Compound; Method; Specific interfacial energy [J/m2]
Ca2N in contact with BeTe(110); r2SCAN; -1.66
TaN in contact with H-terminated diamond(110); r2SCAN; -0.17
MoN on BP(110); r2SCAN; 0.57
CrSi on 6H-SiC(0001); r2SCAN; 1.99
VCo2Ga in contact with β-Ga2O3(001); r2SCAN; 1.80
Zn in contact with ZnSe(001); r2SCAN; 0.63
YIr in contact with InGaAs2(110); r2SCAN; -0.37
TaN in contact with β-Ga2O3(-201); r2SCAN; -1.31
YIn3 in contact with InAlAs2(110); r2SCAN; 0.34
Li in contact with CdZnTe2(001); r2SCAN; -3.12
MoN in contact with CdTe(110); r2SCAN; 0.60
Nb3Ge in contact with Ga2AsSb(001); r2SCAN; 0.33
NbN on diamond(110); r2SCAN; 4.80
Yb in contact with InAlP2(001); r2SCAN; -2.72
W on InGaP2(001); r2SCAN; 1.39
Yb3Si5 on InP(110); r2SCAN; -0.19
Ni3Sn4 in contact with BAs(001); r2SCAN; 0.74
NbIr on 6H-SiC(0001); r2SCAN; 0.18
Yb3Si5 in contact with SiGe(110); r2SCAN; 0.80
NbN in contact with SiGe(110); r2SCAN; 1.22
Yb3Ge5 in contact with AlGaN2(0001); r2SCAN; 1.27
Ta in contact with CdZnTe2(001); r2SCAN; 0.88
GdSi on InGaP2(001); r2SCAN; -0.87
Hf in contact with AlN(0001); r2SCAN; 0.21